## WVN₂ in No. 51
DFT-r2SCAN results
volume: 9.4 Å³ per atom

## wurtzite gallium arsenide
PBE+D3 results
bulk modulus: 67 GPa
experiment: GaAs (phase not stated): bulk modulus = 76.9 GPa (77 K)

## NbWMo₃ in No. 42, +1% biaxial strain in the (001) plane
MACE-MPA-0 (machine-learned potential) results
volume: 16.4 Å³ per atom

## TiMo₃Al₂C₂ in No. 156, +1% uniaxial strain along [0001]
DFT-PBEsol results
energy relative to the unstrained cell: 1.071 meV/atom
uniaxial stress, positive in tension: 2.665 GPa